Computed values

SiO2/Si0.5Ge0.5(001) strained to Si, Si dangling bond (backed by two Si and one Ge, a centre of the Pb family) near the interface, 0.9 Å into the Si0.5Ge0.5 from interface 1, total charge +1, reaction: Si-H + H on an anion → bare Si + H2 by HISS (remark: one path at one site in one model; the reactants have a lower arrangement; the same calculation in HSE06 missed its lab check) => energy of the reaction's starting state measured from an isolated uncharged dangling bond, H2 in vacuum and a hole at the Si0.5Ge0.5 valence-band top -0.21 eV